Simulation summary

According to Stillinger-Weber (force field), Zn3CdHg6S4Te6 (Pm) (remark: doubtful: the cell and its end members may not have kept one structure) has a formation energy referenced to the R3m phases of Cd₂Hg₃S₂Te₃ and Zn₂Hg₃S₂Te₃ of 10.39 meV/atom. According to DFT (r2SCAN), ZnCdHg3S2Te3 (Pm) has a formation energy referenced to the R3m phases of Cd₂Hg₃S₂Te₃ and Zn₂Hg₃S₂Te₃ of -1.530 meV/atom.